Simulation summary

HISS run on triclinic PbSnGe2Si8 [P1, no. 1] finished: computed band gap = 0.92 eV
optB88-vdW run on tetragonal CuTaGeSi [P4/nmm, no. 129] finished: enthalpy of formation = -0.15 eV/atom
r²SCAN run on monoclinic In3AuBa2 [Cm, no. 8], +3% biaxial strain in the (001) plane finished: cell parameter a = 12.27 Å, b = 5.218 Å, unit-cell edge length c = 8.464 Å, mass per unit volume = 7.010 g/cm³, average nearest-neighbour interatomic distance = 3.161 Å, shortest In–X distance (X in the first shell) = 2.939 Å
GGA-PBEsol run on orthorhombic Al6P5As [C222, no. 21], at 1 GPa finished: frequency of the lowest Γ-point optical mode (negative values denote imaginary frequencies) = 105.4 cm⁻¹, orientation-averaged phonon thermal conductivity at 300 K = 39.23 W/(m K), orientation-averaged phonon thermal conductivity at 300 K for isotopically pure material = 39.23 W/(m K)
MS-B86bl run on Hf2TiPt9 [P-3m1], -2.25% biaxial strain in the (0001) plane finished: cell volume per atom = 15.0 Å^3/atom
rVV10 run on hexagonal CdSnSeTe [P63mc, no. 186], on the lattice of SnZnSeTe finished: computed smallest direct gap = 0.511 eV
r²SCAN run on monoclinic Ti2ZrHfSi2 [Cm, no. 8] finished: electronic density of states near the Fermi level (within about 0.2 eV) = 0.437 states/eV per atom, free-carrier plasma energy averaged over all directions = 3.098 eV, ⟨ρλ⟩ (orientational average) = 20.68 10⁻¹⁶ Ω m²
SCAN run on trigonal Bi2Mn2Sr [P-3m1, no. 164] (remark: not the ground state) finished: electronic density of states near the Fermi level (within about 0.2 eV) = 0.274 states/eV per atom, spin polarization ratio near the Fermi energy = -66.53 %, maximum local spin moment = 4.435 μ_B
mBEEF run on Mg2GeSe4 [Fd-3m], at 1.5 GPa finished: cell volume per atom = 22.6 Å^3/atom
BLYP run on tetragonal VLi2RbO4 [I-42m, no. 121] finished: mean electronic dielectric constant ε_∞ = 3.139, polarization-averaged long-wavelength refractive index = 1.772, birefringence (n_e − n_o) = 0.042
HISS run on rhombohedral Cu3IrHg2 [R-3m, no. 166] finished: cell volume per atom = 15.3 Å^3/atom
r²SCAN run on tetragonal InAu2Pt [P4/mmm, no. 123] finished: electronic density of states near the Fermi level (within about 0.2 eV) = 0.450 states/eV per atom, avg. Fermi velocity v_F = 7.095 10⁵ m/s, free-carrier plasma energy averaged over all directions = 6.665 eV, free-carrier plasma energy in the ab plane = 7.106 eV, Drude ħω_p (c-axis component) = 5.682 eV, ⟨ρλ⟩ (orientational average) = 9.505 10⁻¹⁶ Ω m²
PET-OMat-S (machine-learned potential) run on tetragonal ZnLiBa4 [P4/mmm, no. 123] finished: cell volume per atom = 46.3 Å^3/atom
HSE06 run on tetragonal Ag2Hf [P4/nmm, no. 129], at 7.5 GPa finished: cell volume per atom = 18.1 Å^3/atom
r²SCAN run on trigonal AlGa2As3 [P3m1, no. 156] finished: cell volume per atom = 22.8 Å^3/atom
HSE06 run on NbNiSn [F-43m] finished: electronic density of states near the Fermi level (within about 0.2 eV) = 0.736 states/eV per atom, avg. Fermi velocity v_F = 3.551 10⁵ m/s, shear modulus (VRH average) = 72.86 GPa, VRH-averaged elastic modulus E = 189.8 GPa, C11 = 259.8 GPa, C12 = 110.2 GPa
r²SCAN run on Ti4B3C [Cm] finished: cell volume per atom = 10.2 Å^3/atom
BEEF-vdW run on hexagonal WAs2 [P-6m2, no. 187] finished: C44 = 50.59 GPa, Poisson's ratio (Voigt–Reuss–Hill average) = 0.282, v_L (polycrystal) = 4.276 km/s, v_t (polycrystal) = 2.356 km/s, Debye characteristic temperature from elastic data = 289.3 K
HSEsol run on rhombohedral ZrCaN2 [R-3m, no. 166], +1% biaxial strain in the (0001) plane finished: computed band gap = 1.38 eV
MACE-MPA-0 (machine-learned potential) run on Zr3Si4C7 [R3m] finished: cell volume per atom = 13.1 Å^3/atom
r2SCAN+rVV10 run on monoclinic Ta2Ti2CrVC6 [C2, no. 5] (remark: doubtful) finished: computed band gap = 0.00 eV
GGA-PBEsol run on tetragonal Ni2ZrP2 [I4/mmm, no. 139], -1% biaxial strain in the (100) plane finished: frequency of the lowest Γ-point optical mode (negative values denote imaginary frequencies) = 159.8 cm⁻¹
r²SCAN run on tetragonal Bi2Mg2NaK [P4mm, no. 99] finished: m_h* (harmonic average over directions) = 0.191 m_e
r²SCAN run on orthorhombic PbSi4C [Imm2, no. 44], -3.6% uniaxial strain along [010], other dimensions held finished: electronic density of states near the Fermi level (within about 0.2 eV) = 0.244 states/eV per atom, uniaxial stress σ (positive in tension) = -6.851 GPa
SCAN run on cubic Pd3Si [Pm-3m, no. 221] finished: electronic density of states near the Fermi level (within about 0.2 eV) = 0.269 states/eV per atom, avg. Fermi velocity v_F = 2.444 10⁵ m/s
TPSS run on Cd5SSe3Te [R3m], at 4 GPa finished: computed smallest direct gap = 0.240 eV
HSE06 run on NaMg2AlSe4 [I-42m], on the lattice of NaMg2AlS4 finished: computed band gap = 4.01 eV
GGA-PBEsol run on monoclinic AuLaS2 [P21/m, no. 11], +3.6% uniaxial strain along [100], other dimensions held finished: computed smallest direct gap = 1.365 eV
r2SCAN+SOC run on trigonal Ga3AsSb2 [P3m1, no. 156], at 2 GPa finished: electronic density of states near the Fermi level (within about 0.2 eV) = 0.016 states/eV per atom
r²SCAN run on La6Cu3Ni [Amm2], -0.5% uniaxial strain along [010] finished: electronic density of states near the Fermi level (within about 0.2 eV) = 0.957 states/eV per atom, strain energy = 0.102 meV per atom, uniaxial stress σ (positive in tension) = -0.229 GPa
GGA-PBEsol run on orthorhombic GaInNAs [Pmn21, no. 31] finished: enthalpy of formation = -0.11 eV/atom
HSE06 run on half-Heusler PtHfGe, at 5 GPa finished: computed band gap = 1.60 eV